Simulation summary

At the PET-OMat-S (machine-learned potential) level, orthorhombic InAl2N3 [Cmc21] shows an average volume per atom of 12 Å³/atom.